Within HSE06, Sn2Ge3Te5 (R3m) is found to have a calculated largest energy gap near the Fermi level of 0.646 eV and a calculated HOMO-LUMO gap of 0.646 eV.
An As_Cu center in stannite copper cadmium tin selenide (I-42m) (25% As-doped) was studied in r²SCAN, where its calculated largest energy gap near the Fermi level equals 0.229 eV and its calculated HOMO-LUMO gap equals 0.229 eV. As measured, undoped Cu2CdSnSe4 (I-42m) has a band gap of 0.9 eV.
Within r2SCAN0+SOC, a neutral Te_Se center (site 1 of 2) in Zn6S3Se2Te (Cm) (cell size N_atoms = 36) is found to have a calculated largest energy gap near the Fermi level of 2.821 eV and a calculated HOMO-LUMO gap of 2.821 eV.
Substitutional vanadium on the zirconium site in Zr2N2O (Immm) (+3% biaxial strain in the (100) plane (indexed on the ordered cell), 10% V doping) was studied in HSE06 (remark: doubtful), where its calculated largest energy gap near the Fermi level equals 2.559 eV.
Within PBEsol0, a neutral V_Ni center in LiScNiSi (F-43m) (cell size N_atoms = 32) is found to have a calculated largest energy gap near the Fermi level of 1.000 eV and a calculated HOMO-LUMO gap of 1.000 eV.
Within r2SCAN+D3(BJ), a neutral Se interstitial in Ag3VSe4 (P-43m) (32-atom cell) (remark: doubtful: this method may have relaxed the cell to another structure than the given one) is found to have a calculated largest energy gap near the Fermi level of 0.517 eV and a calculated HOMO-LUMO gap of 0.517 eV.
Within HSE06, Al substituting for Cu in chalcopyrite CuBSe2 (I-42d) (1 in 10) (remark: doubtful: the moment doesn't fit the electron count, so bands are partly filled on this k-mesh) is found to have a calculated largest energy gap near the Fermi level of 1.600 eV, a calculated HOMO-LUMO gap of 0.000 eV, a net spin magnetization integrated over the cell of 1.724 Bohr magnetons and a maximum atom-resolved spin moment of 0.215 Bohr magnetons.
A Cd_Hg center in NiHgF6 (R-3) (site fraction 1/4) was studied in RS-DDH, where its calculated largest energy gap near the Fermi level equals 3.332 eV and its calculated HOMO-LUMO gap equals 3.332 eV.